Sr₃CaFe₄O₁₂ in P4/mmm by r2SCAN+U → Sr 4d PDOS at E_F (states/eV/Sr atom) 0.002, Ca 3d PDOS at E_F (states/eV/Ca atom) 0.001, Fe 3d PDOS at E_F (states/eV/Fe atom) 0.12, O 2p PDOS at E_F (states/eV/O atom) 0.13
AlB2-type NbB₂ by r2SCAN meta-GGA → Nb 4d PDOS at E_F (states/eV/Nb atom) 0.72, B 2p PDOS at E_F (states/eV/B atom) 0.12
BaPtAgSb2 in P4/nmm by r2SCAN+rVV10 → Ba 5d PDOS at E_F (states/eV/Ba atom) 0.20, Pt 5d PDOS at E_F (states/eV/Pt atom) 0.25, Ag 4d PDOS at E_F (states/eV/Ag atom) 0.062, Sb 5s PDOS at E_F (states/eV/Sb atom) 0.025, Sb 5p PDOS at E_F (states/eV/Sb atom) 0.38
Al2CrS4 in Fd-3m by r2SCAN meta-GGA → Al 3p PDOS at E_F (states/eV/Al atom) 0.028, Cr 3d PDOS at E_F (states/eV/Cr atom) 1.78, S 3p PDOS at E_F (states/eV/S atom) 0.26
Sc2SbTe in P4/mmm by r2SCAN+rVV10 → Sc 3d PDOS at E_F (states/eV/Sc atom) 0.80, Sb 5s PDOS at E_F (states/eV/Sb atom) 0.003, Sb 5p PDOS at E_F (states/eV/Sb atom) 0.077, Te 5s PDOS at E_F (states/eV/Te atom) 0.005, Te 5p PDOS at E_F (states/eV/Te atom) 0.055
Mn₂NiZn in P4mm by r2SCAN meta-GGA → Mn 3d PDOS at E_F (states/eV/Mn atom) 0.34, Ni 3d PDOS at E_F (states/eV/Ni atom) 0.68, Zn 3d PDOS at E_F (states/eV/Zn atom) 0.008
HfRuZn₁₁ in C2/m by r2SCAN meta-GGA → Hf 5d PDOS at E_F (states/eV/Hf atom) 1.27, Ru 4d PDOS at E_F (states/eV/Ru atom) 0.96, Zn 3d PDOS at E_F (states/eV/Zn atom) 0.011
FeCo₄Al₅ in P4/mmm by r2SCAN meta-GGA → Fe 3d PDOS at E_F (states/eV/Fe atom) 0.49, Co 3d PDOS at E_F (states/eV/Co atom) 0.23, Al 3p PDOS at E_F (states/eV/Al atom) 0.085
TiCo₂Au in P4/mmm by r2SCAN meta-GGA → Ti 3d PDOS at E_F (states/eV/Ti atom) 0.16, Co 3d PDOS at E_F (states/eV/Co atom) 0.47, Au 5d PDOS at E_F (states/eV/Au atom) 0.061
Y₆AlSe₃S₂ in C2/m by r2SCAN meta-GGA → Y 4d PDOS at E_F (states/eV/Y atom) 0.63, Al 3p PDOS at E_F (states/eV/Al atom) 0.29, Se 4p PDOS at E_F (states/eV/Se atom) 0.077, S 3p PDOS at E_F (states/eV/S atom) 0.056
YMg₆Ni₆ in Immm by r2SCAN meta-GGA → Y 4d PDOS at E_F (states/eV/Y atom) 0.78, Ni 3d PDOS at E_F (states/eV/Ni atom) 0.49
Y₆Ge₂As₃Te in C2/m by r2SCAN+rVV10 → Te 5p PDOS at E_F (states/eV/Te atom) 0.084
Sr2PtZn3Al4 in P-4m2 by r2SCAN meta-GGA → Sr 4d PDOS at E_F (states/eV/Sr atom) 0.58, Pt 5d PDOS at E_F (states/eV/Pt atom) 0.32, Zn 3d PDOS at E_F (states/eV/Zn atom) 0.014, Al 3p PDOS at E_F (states/eV/Al atom) 0.49
La₂Ni₂In in Pbam by r2SCAN meta-GGA → La 5d PDOS at E_F (states/eV/La atom) 0.59, La 4f PDOS at E_F (states/eV/La atom) 0.078, Ni 3d PDOS at E_F (states/eV/Ni atom) 0.37, In 5s PDOS at E_F (states/eV/In atom) 0.036, In 5p PDOS at E_F (states/eV/In atom) 0.56
ZrCoRuSi₂ in I-4m2 by r2SCAN meta-GGA → Zr 4d PDOS at E_F (states/eV/Zr atom) 0.66, Co 3d PDOS at E_F (states/eV/Co atom) 0.58, Ru 4d PDOS at E_F (states/eV/Ru atom) 0.42, Si 3p PDOS at E_F (states/eV/Si atom) 0.10
Fe2MnAl in P4mm by r2SCAN meta-GGA → Fe 3d PDOS at E_F (states/eV/Fe atom) 0.79, Mn 3d PDOS at E_F (states/eV/Mn atom) 0.51, Al 3p PDOS at E_F (states/eV/Al atom) 0.18
LaSc3Co in Pm-3m by r2SCAN meta-GGA → La 5d PDOS at E_F (states/eV/La atom) 1.30, La 4f PDOS at E_F (states/eV/La atom) 0.14, Sc 3d PDOS at E_F (states/eV/Sc atom) 0.81, Co 3d PDOS at E_F (states/eV/Co atom) 0.43
LaNi₂B₂ in C2/c by r2SCAN meta-GGA → La 5d PDOS at E_F (states/eV/La atom) 0.58, La 4f PDOS at E_F (states/eV/La atom) 0.073, Ni 3d PDOS at E_F (states/eV/Ni atom) 0.44, B 2p PDOS at E_F (states/eV/B atom) 0.31
PtZnAl₂ in Cmcm by r2SCAN meta-GGA → Pt 5d PDOS at E_F (states/eV/Pt atom) 0.13, Zn 3d PDOS at E_F (states/eV/Zn atom) 0.009, Al 3p PDOS at E_F (states/eV/Al atom) 0.23
Ba₂Ti₂O₅ in P4/mmm by r2SCAN+U → Ba 5d PDOS at E_F (states/eV/Ba atom) 0.066, Ti 3d PDOS at E_F (states/eV/Ti atom) 0.39, O 2p PDOS at E_F (states/eV/O atom) 0.017
Pt₁₂In₃Bi in P4/mmm by r2SCAN meta-GGA → Pt 5d PDOS at E_F (states/eV/Pt atom) 0.63, In 5s PDOS at E_F (states/eV/In atom) 0.11, In 5p PDOS at E_F (states/eV/In atom) 0.054, Bi 6s PDOS at E_F (states/eV/Bi atom) 0.004, Bi 6p PDOS at E_F (states/eV/Bi atom) 0.061
YNi₂Ir₃ in P6/mmm by r2SCAN meta-GGA → Y 4d PDOS at E_F (states/eV/Y atom) 0.22, Ni 3d PDOS at E_F (states/eV/Ni atom) 0.66, Ir 5d PDOS at E_F (states/eV/Ir atom) 0.89
V3Cu2 in I4/mmm by r2SCAN meta-GGA → V 3d PDOS at E_F (states/eV/V atom) 0.80, Cu 3d PDOS at E_F (states/eV/Cu atom) 0.086
Mn₂₄Fe₅ in Fmm2 by r2SCAN meta-GGA → Mn 3d PDOS at E_F (states/eV/Mn atom) 0.58, Fe 3d PDOS at E_F (states/eV/Fe atom) 1.01